[r2SCAN+U] monoclinic Cr3AgO8 (space group C2/m, monoclinic): root-mean-square displacement of Ag along one axis at 0 K = 0.045 Å, root-mean-square displacement of Cr along one axis at 0 K = 0.039 Å, root-mean-square displacement of O along one axis at 0 K = 0.062 Å
[r2SCAN+SOC] cubic SnBaO3, conduction-band electrons: S (600 K, doping 1e+18 cm⁻³) = -375 μV K⁻¹, S (600 K, doping 1e+19 cm⁻³) = -188 μV K⁻¹, S (600 K, doping 1e+20 cm⁻³) = -59 μV K⁻¹
[HSE06] monoclinic PdCaBaO3 (space group C2/m, monoclinic): ion-clamped dielectric constant = 4.82, refr. index = 2.20, birefringence magnitude = 0.239, electronic zero-frequency reflectivity R(0) = 0.140, αe = 12.2 Å³ per formula unit
[r2SCAN+U and HSE06] Sr(VO)2(PO4)2 (space group Fdd2): ion-clamped dielectric constant = 3.46, ionic dielectric constant = 7.22, refr. index = 1.86, birefringence magnitude = 0.100, electronic zero-frequency reflectivity R(0) = 0.091, αe = 18.6 Å³ per formula unit